## ThAl2Si2 (P-3m1)
r2SCAN results
modulus of elasticity in shear: 38 GPa
modulus of elasticity: 100 GPa

## Ca2Mg2SeS3 (P2/c)
HSE06 results
calculated energy band gap: 3.5 eV

## cubic Pd₄InBi₇ (P4̄3m)
r2SCAN results
density: 10.74 g/cm³
cohesion energy: 3.12 eV per atom
electronic density of states at the Fermi level N(EF): 0.40 per eV per atom

## Tl2CuVSe4 (P2/c)
r²SCAN+rVV10 results
atomic volume: 26 Å3/atom

## tetragonal NaBa₄SiS₄ (I4̄)
r2SCAN results
density: 3.82 g/cm³
energy above the convex hull of competing phases: 47 meV/atom
cohesion energy: 4.48 eV per atom

## monoclinic Gd₂MoO₆ (C2/c)
r²SCAN+rVV10 results
modulus of elasticity in shear: 57 GPa
modulus of elasticity: 148 GPa

## orthorhombic NiTiF₈ (P2₁2₁2), spin-unpolarized
r²SCAN+rVV10 results
atomic volume: 11 Å3/atom

## orthorhombic Cs₂CdZn₅O₇ (Pmn2₁), point defect Li_Zn
r²SCAN+rVV10, against HSE06's band edges results
defect acceptor level above the valence band edge: 0.70 eV
ionization energy of the deepest defect level, measured from the nearer band edge: 0.70 eV

## cubic Mn₂AlTe₄ (Fd3̄m)
r2SCAN results
atomic volume: 28 Å3/atom

## monoclinic KNaCuNbOTe₃ (P2₁/c)
r2SCAN results
density: 3.98 g/cm³
energy above the convex hull of competing phases: 79 meV/atom
cohesion energy: 3.82 eV per atom

## monoclinic CoAlO₂(OH)₂ (Pm)
HSE06 results
calculated energy band gap: 4.5 eV

## Zr2S (Pnma)
r²SCAN+rVV10 results
density: 6.44 g/cm³
energy above the convex hull of competing phases: 33 meV/atom
cohesion energy: 6.27 eV per atom
electronic density of states at the Fermi level N(EF): 0.58 per eV per atom

## monoclinic Na₈Th₃ZrTe₁₂ (C2), (261̄) facet
r2SCAN results
γ_surf: 0.3 J/m^2

## trigonal InGa₆Al₅O₁₈ (P3)
HSE06 results
calculated band gap with SOC: 5.32 eV

## monoclinic Li₁₀Lu₁₀O₁₉ (C2)
r2SCAN results
density: 7.37 g/cm³
energy above the convex hull of competing phases: 27 meV/atom
cohesion energy: 5.98 eV per atom

## trigonal Ca₇BeZn₁₆Sb₁₆ (P3m1)
HSEsol results
density: 5.49 g/cm³
energy above the convex hull of competing phases: 44 meV/atom

## trigonal Ti₁₁SnO₂₄ (P3̄1m)
r2SCAN results
enthalpy of formation: -3.2 eV per atom

## Ba2HfZrN4 (I-4)
r2SCAN results
B0: 88 GPa

## tetragonal MnCo (P4/mmm)
r2SCAN results
modulus of elasticity in shear: 87 GPa
modulus of elasticity: 215 GPa

## tetragonal Ni₄FeO₅ (I4/m)
r2SCAN results
maximum local magnetic moment: 3.32 μB
magnetization: 0.00 T

## cubic CdRh₂S₄ (Fd3̄m), (100) facet, same facet, different termination
r2SCAN results
remark: may be polar
γ_surf: 1.1 J/m^2

## SO3 (P212121)
r2SCAN results
enthalpy of formation: -1.1 eV per atom
lab value: SO3 (I, β): formation enthalpy -108.63 kcal/mol (298 K)

## orthorhombic LiMgMnIn₁₂Ga₂As₁₆ (Fmm2), (111) facet
r²SCAN+rVV10 results
γ_surf: 0.7 J/m^2

## tetragonal Ti₄Tc₄Si₇ (I4/mmm)
r2SCAN results
atomic volume: 15 Å3/atom